Computed values

Within MACE-MPA-0 (machine-learned potential), a (110) slab of IrNi2Cu (#47) (d_slab = 8.5 Å) is found to have a surface energy of 1.80 J/m².